First-principles data

polar orthorhombic Hf0.5Zr0.5O2 (space group 29) with cation-site La at 6.25% and compensating O vacancies on 1.56% of the O sublattice, fully relaxed, one Hf15Zr15La2O63 SQS, uniform shift-across (SA) switching path through Pbcm, O passing through the cation planes
functional: DFT-PBEsol
remark: not checked against measurements
barrier height for polarization switching: 137.1 meV per formula unit
energy difference between the reversed and initial states at fixed dopant positions: 5.2 meV per formula unit
spontaneous polarization P_s (half the switched charge along c): 65.7 μC/cm²

wurtzite GaN containing 8.33 at.% lutetium relative to total cations, (0001) epitaxial film, -3% biaxial strain, alloy modeled by one Ga44Lu4N48 SQS, polarization reversal of 48 formula units along the lowest path found without constraints
functional: DFT (r2SCAN)
remark: not checked against measurements
barrier height for polarization switching: 110.2 meV per formula unit

HfO2 (polar orthorhombic, No. 29) doped with Y and Ta on 12.5% and 12.5% of the cation sites respectively, stress-free, one SQS (Hf24Y4Ta4O64), homogeneous switching, polar layers become spacers and spacers become polar
functional: DFT-PBEsol
remark: not checked against measurements; another path to the same state is lower
barrier height for polarization switching: 69.9 meV per formula unit

polar orthorhombic (Pca21) ZrO2, (111) film at -3% biaxial strain, lowest unconstrained path found for polarization reversal in 32 formula units
functional: DFT (r2SCAN)
remark: not checked against measurements; the path passes a structure below both polar states
barrier height for polarization switching: 17.7 meV per formula unit

polar Pca2₁ phase of Hf0.5Zr0.5O2 with 9.38 cat.% Ti, fully relaxed, one Zr15Hf14Ti3O64 SQS, uniform shift-across (SA) switching path through Pbcm, O passing through the cation planes
functional: DFT (LDA)
remark: not checked against measurements
barrier height for polarization switching: 127.0 meV per formula unit
energy difference between the reversed and initial states at fixed dopant positions: 0.8 meV per formula unit
spontaneous polarization P_s (half the switched charge along c): 68.1 μC/cm²

Gd–Ti co-doped polar o-phase HfO2 (Pca2_1) with Gd on 12.5% and Ti on 6.25% of cation sites, compensated by vacancies on 3.12% of O sites, fully relaxed, one Hf26Gd4Ti2O62 SQS, uniform shift-across (SA) switching path through Pbcm, O passing through the cation planes
functional: DFT (r2SCAN)
remark: not checked against measurements; the polar phase is strongly distorted
barrier height for polarization switching: 157.4 meV per formula unit
energy difference between the reversed and initial states at fixed dopant positions: 40.8 meV per formula unit
spontaneous polarization P_s (half the switched charge along c): 70.6 μC/cm²

La–Ge co-doped polar o-phase Hf0.5Zr0.5O2 (Pca2_1) with La on 6.25% and Ge on 3.12% of cation sites, compensated by vacancies on 1.56% of O sites, unstressed, one Zr15Hf14La2GeO63 SQS, +P to −P along the lowest unconstrained path located, 32 f.u. switched
functional: r2SCAN+rVV10
remark: not checked against measurements
barrier height for polarization switching: 22.0 meV per formula unit

wurtzite Al0.75Sc0.25N containing 2.08 at.% boron relative to total cations, unstressed, one Al35Sc12BN48 SQS, +P to −P along the lowest unconstrained path located, 48 f.u. switched
functional: DFT-PBEsol
remark: not checked against measurements
barrier height for polarization switching: 64.2 meV per formula unit

wurtzite Ga0.75Sc0.25N containing 4.17 at.% indium relative to total cations, 0 GPa, one Ga34Sc12In2N48 quasirandom supercell, spatially uniform +P to −P switching through P6_3/mmc
functional: DFT-PBEsol
remark: not checked against measurements
barrier height for polarization switching: 246.9 meV per formula unit
energy difference between the reversed and initial states at fixed dopant positions: 3.2 meV per formula unit
spontaneous polarization P_s (half the switched charge along c): 120.6 μC/cm²

polar Pca2₁ phase of Hf0.5Zr0.5O2 with 6.25 cat.% Ti, 0% biaxially strained (001) film, disorder represented by a single Hf15Zr15Ti2O64 SQS, concerted polarization flip via Pbcm as the oxygens pass between cations from one side of their plane to the other
functional: DFT-PBEsol
remark: not checked against measurements
barrier height for polarization switching: 140.6 meV per formula unit
energy difference between the reversed and initial states at fixed dopant positions: 0.2 meV per formula unit
spontaneous polarization P_s (half the switched charge along c): 67.9 μC/cm²

Ge-substituted wurtzite Al0.67Sc0.33N (cation-site fraction 6.25%) with compensating cation vacancies (cation-site fraction 2.08%), 0 GPa, one Al28Sc16Ge3N48 quasirandom supercell, spatially uniform +P to −P switching through P6_3/mmc
functional: DFT (r2SCAN)
remark: not checked against measurements
barrier height for polarization switching: 112.2 meV per formula unit
energy difference between the reversed and initial states at fixed dopant positions: -1.3 meV per formula unit
spontaneous polarization P_s (half the switched charge along c): 109.4 μC/cm²

wurtzite AlN with Sc on 33.3% of the cation sites, (0001) film at +3% biaxial strain, one quasi-random Al32Sc16N48 cell, lowest unconstrained path found for polarization reversal in 48 formula units
functional: DFT (LDA)
remark: not checked against measurements
barrier height for polarization switching: 24.3 meV per formula unit

polar orthorhombic ZrO2 (space group 29) with cation-site Sc at 6.25% and compensating O vacancies on 1.56% of the O sublattice, uniform switching through the tetragonal structure, (111) film, ε_biax = +3%, one quasirandom Zr30Sc2O63 cell
functional: HSE06 on r2SCAN+rVV10 geometries
remark: not checked against measurements; the polar phase is strongly distorted; probably an upper bound; the tetragonal structure is distorted
barrier height for polarization switching: 17.4 meV per formula unit

polar orthorhombic Hf0.5Zr0.5O2 (space group 29) with cation-site Sc at 12.5% and compensating O vacancies on 3.12% of the O sublattice, fully relaxed, one Hf14Zr14Sc4O62 SQS, uniform shift-across (SA) switching path through Pbcm, O passing through the cation planes
functional: DFT-PBEsol
remark: not checked against measurements
barrier height for polarization switching: 175.9 meV per formula unit
energy difference between the reversed and initial states at fixed dopant positions: 14.5 meV per formula unit
spontaneous polarization P_s (half the switched charge along c): 72.9 μC/cm²

polar orthorhombic (Pca21) ZrO2 with Be on 3.12% of the cation sites and compensating vacancies on 1.56% of the O sites, stress-free, one quasi-random Zr31BeO63 cell, lowest unconstrained path found for polarization reversal in 32 formula units
functional: DFT-PBEsol
remark: not checked against measurements
barrier height for polarization switching: 19.3 meV per formula unit

HfO2 (polar orthorhombic, No. 29) doped with In and Ta on 12.5% and 12.5% of the cation sites respectively, stress-free, one SQS (Hf24In4Ta4O64), homogeneous switching, polar layers become spacers and spacers become polar
functional: HSE06 on r2SCAN+rVV10 geometries
remark: not checked against measurements; may be too low, as this method's own top may lie elsewhere
barrier height for polarization switching: 19.5 meV per formula unit